DFT results

Within r2SCAN+rVV10, one CO2 molecule in Si<sub>46</sub>N<sub>32</sub>C<sub>26</sub>H<sub>28</sub> model of a-SiCN:H at 21 at% H (static structure, most stable location in one simulation box, center-to-nearest-atom distance in undisturbed glass: 2.24 Å, shortest contact: O···H 2.27 Å) (remark: the glass is a bond-switching model; bonds of the glass change; for the intact gas, which may also react with the glass; counted from a lower form of the glass) is found to have a net Bader charge on the molecule of -0.04 e, a maximum bond length in the molecule of 1.171 angstrom, a maximum host-atom displacement of 0.58 angstrom and a strain energy of the glass network of 0.05 eV.
Within r2SCAN+rVV10, one H2O molecule in Al<sub>2</sub>SiO<sub>5</sub> with an amorphous structure (at the transition state in one cell's bottleneck window, ringed by 6 aluminum, 3 silicon and 9 oxygen atoms, centered 1.45 Å from the nearest atom of the unperturbed matrix, closest approach 1.65 Å between hydrogen and oxygen) (remark: a learned potential made the glass; bonds of the glass change; for the intact gas, which may also react with the glass; one of the path's saddles is unconfirmed, so the barrier may be too low; a lower path may be missing) is found to have a net Bader charge on the molecule of -0.06 e, a maximum bond length in the molecule of 0.995 angstrom, a maximum host-atom displacement of 1.44 angstrom and a strain energy of the glass network of 2.72 eV.
One HF molecule in amorphous SiO2 (at one cell's bottleneck, in a ring of 8 Si and 8 O atoms, centred 2.17 Å from the nearest atom of the undisturbed glass, closest contact H to O 1.58 Å, at the transition state) was studied in r2SCAN+rVV10 (remark: a learned potential made the glass), where its net Bader charge on the molecule equals -0.05 e, its intramolecular bond length equals 0.948 angstrom, its maximum host-atom displacement equals 0.37 angstrom and its strain energy of the glass network equals 0.22 eV.
Within r2SCAN+rVV10, one H2O molecule in La<sub>2</sub>O<sub>3</sub> with an amorphous structure (static structure, most stable location in one simulation box, center-to-nearest-atom distance in undisturbed glass: 2.48 Å, shortest contact: H···O 1.47 Å) (remark: a learned potential made the glass; for the intact gas, which may also react with the glass; a structure isn't fully relaxed) is found to have a net Bader charge on the molecule of -0.12 e, a maximum bond length in the molecule of 1.049 angstrom, a maximum host-atom displacement of 0.26 angstrom and a strain energy of the glass network of 0.29 eV.
Within r2SCAN+rVV10, one H2 molecule in hydrogenated amorphous silicon carbonitride (SiCN:H) with 39% H (modelled as Si36N22C28H54) (at one cell's bottleneck, centred 1.96 Å from the nearest atom of the undisturbed glass, closest contact H to H 1.84 Å, at the transition state) (remark: the glass is a bond-switching model) is found to have a net Bader charge on the molecule of -0.01 e, an intramolecular bond length of 0.744 angstrom, a maximum host-atom displacement of 0.46 angstrom and a strain energy of the glass network of 0.05 eV.
One N2 molecule in porous methylated silica glass (SiCOH) containing two CH3 groups per three Si (modeled by Si<sub>27</sub>C<sub>18</sub>O<sub>45</sub>H<sub>54</sub>) (saddle point at a single cell's diffusion bottleneck, whose center is 2.56 Å from the closest atom of the guest-free glass, closest contact d(N–H) = 2.81 Å) was studied in r2SCAN+rVV10 (remark: the glass is a bond-switching model; a lower path may be missing; the top is approximate, as no saddle converged), where its net Bader charge on the molecule equals -0.01 e, its intramolecular bond length equals 1.112 angstrom, its maximum host-atom displacement equals 0.27 angstrom and its strain energy of the glass network equals 0.02 eV.
One CO molecule in SiOCN (amorphous, 11 at% H, model formula Si<sub>40</sub>O<sub>40</sub>N<sub>18</sub>C<sub>10</sub>H<sub>14</sub>) (at one cell's bottleneck, in a ring of 9 Si, 3 C, 3 N and 3 O atoms, centred 2.23 Å from the nearest atom of the undisturbed glass, closest contact O to H 2.38 Å, at the transition state) was studied in r2SCAN+rVV10 (remark: the glass is a bond-switching model; for the intact gas, which may also react with the glass; the barrier is only a lower bound for its path), where its net Bader charge on the molecule equals -0.03 e, its intramolecular bond length equals 1.136 angstrom, its maximum host-atom displacement equals 0.20 angstrom and its strain energy of the glass network equals 0.20 eV.
One HCl molecule in low-k organosilicate glass (SiCOH) with a 1:3 CH3:Si ratio (Si<sub>30</sub>C<sub>10</sub>O<sub>55</sub>H<sub>30</sub> supercell) (TS geometry at one supercell's bottleneck, ringed by 13 Si and 13 O atoms and centred 1.07 Å from the nearest atom of the empty host, with a closest H–O contact of 1.76 Å) was studied in r2SCAN+rVV10 (remark: the glass is a bond-switching model; one of the path's saddles is unconfirmed, so the barrier may be too low; the top is approximate, as no saddle converged), where its net Bader charge on the molecule equals -0.02 e, its intramolecular bond length equals 1.303 angstrom, its maximum host-atom displacement equals 1.83 angstrom and its strain energy of the glass network equals 0.59 eV.
Within r2SCAN+rVV10, one CH4 molecule in hydrogenated amorphous silicon carbide (SiC:H) with 42% H (modelled as Si40C44H60) (at one cell's bottleneck, centred 1.55 Å from the nearest atom of the undisturbed glass, closest contact H to H 1.59 Å, at the transition state) (remark: the glass is a bond-switching model) is found to have a net Bader charge on the molecule of -0.01 e, a maximum bond length in the molecule of 1.091 angstrom, a maximum host-atom displacement of 1.25 angstrom and a strain energy of the glass network of 0.62 eV.
One H2 molecule in Nb<sub>2</sub>O<sub>5</sub> with an amorphous structure (static structure, most stable location in one simulation box, center-to-nearest-atom distance in undisturbed glass: 2.59 Å, shortest contact: H···O 2.38 Å) was studied in r2SCAN+rVV10 (remark: a learned potential made the glass), where its net Bader charge on the molecule equals 0.00 e, its intramolecular bond length equals 0.746 angstrom, its maximum host-atom displacement equals 0.07 angstrom and its strain energy of the glass network equals 0.02 eV.
One NO molecule in borophosphosilicate glass (Si<sub>28</sub>B<sub>6</sub>P<sub>4</sub>O<sub>75</sub>, B:P:Si = 3:2:14) (at rest in the deepest energy well of a single cell, centered 3 Å from the closest atom of the undisturbed matrix, with a closest O–O contact of 2.86 Å) was studied in r2SCAN+rVV10 (remark: the glass is a bond-switching model; the search can miss sites where the gas takes an electron or reacts), where its net Bader charge on the molecule equals -0.02 e, its spin population on the molecule normalised to that of the free molecule equals 0.97, its intramolecular bond length equals 1.164 angstrom, its maximum host-atom displacement equals 0.05 angstrom and its strain energy of the glass network equals 0.01 eV.
Within r2SCAN+rVV10, one HCl molecule in Si<sub>4</sub>O<sub>5</sub>N<sub>2</sub> with an amorphous structure (static structure, most stable location in one simulation box, center-to-nearest-atom distance in undisturbed glass: 2.72 Å, shortest contact: H···O 2.23 Å) (remark: a learned potential made the glass; for the intact gas, which may also react with the glass) is found to have a net Bader charge on the molecule of 0.02 e, an intramolecular bond length of 1.290 angstrom, a maximum host-atom displacement of 0.20 angstrom and a strain energy of the glass network of 0.11 eV.
One N2 molecule in a-SiOC (9 at.% C, H-free, Si<sub>42</sub>C<sub>10</sub>O<sub>64</sub> supercell) (static structure, most stable location in one simulation box, center-to-nearest-atom distance in undisturbed glass: 3.26 Å, shortest contact: N···O 3.16 Å) was studied in r2SCAN+rVV10 (remark: the glass is a bond-switching model; for the intact gas, which may also react with the glass), where its net Bader charge on the molecule equals -0.01 e, its intramolecular bond length equals 1.112 angstrom, its maximum host-atom displacement equals 0.07 angstrom and its strain energy of the glass network equals 0.00 eV.
One HF molecule in a-SiN:H with 20 at.% H (Si<sub>44</sub>N<sub>62</sub>H<sub>26</sub> model) (static structure, most stable location in one simulation box, center-to-nearest-atom distance in undisturbed glass: 2 Å, shortest contact: H···N 1.57 Å) was studied in r2SCAN+rVV10 (remark: the glass is a bond-switching model; for the intact gas, which may also react with the glass), where its net Bader charge on the molecule equals -0.09 e, its intramolecular bond length equals 0.999 angstrom, its maximum host-atom displacement equals 0.41 angstrom and its strain energy of the glass network equals 0.19 eV.
Within r2SCAN+rVV10, one H2O molecule in InGaZnO<sub>4</sub> with an amorphous structure (static structure, most stable location in one simulation box, center-to-nearest-atom distance in undisturbed glass: 2.07 Å, shortest contact: H···O 1.62 Å) (remark: a learned potential made the glass; for the intact gas, which may also react with the glass) is found to have a net Bader charge on the molecule of 0.00 e, a maximum bond length in the molecule of 1.014 angstrom, a maximum host-atom displacement of 0.34 angstrom and a strain energy of the glass network of 0.46 eV.
Within r2SCAN+rVV10, one HCl molecule in trigonally bonded (sp²) a-BN (static structure, most stable location in one simulation box, center-to-nearest-atom distance in undisturbed glass: 2.97 Å, shortest contact: H···N 2.17 Å) (remark: the glass is a bond-switching model; for the intact gas, which may also react with the glass) is found to have a net Bader charge on the molecule of -0.02 e, an intramolecular bond length of 1.300 angstrom, a maximum host-atom displacement of 0.14 angstrom and a strain energy of the glass network of 0.05 eV.